DFT results

When Cs2Cd(SeO3)2 (R-3m) is calculated with HSE06, the calculated band gap is 5.32 eV.
We ran HSE06 on SrYbAsI (R3m) and found that its calculated minimum vertical gap between the valence and conduction bands is 1.49 eV, its calculated band gap including spin-orbit coupling is 0.90 eV and its calculated spin-orbit-corrected direct band-gap energy is 0.96 eV.
We ran r2SCAN+rVV10 shifted to the HSE06 gap on K2ZnS2 (Ibam) and found that its n∞ is 1.95, its ε∞ is 3.82, its index of refraction at 589 nm is 2.02, its double refraction at long wavelengths is 0.068, its optical anisotropy Δn (589 nm) is 0.076 and its Abbe no. is 20.
When Er3NiGaS7 (P63) is calculated with r2SCAN, the S 3p electron count per atom (filled states) is 4.7 and the sulfur 3p band centre (filled states only, valence band top at zero) is -2.55 eV.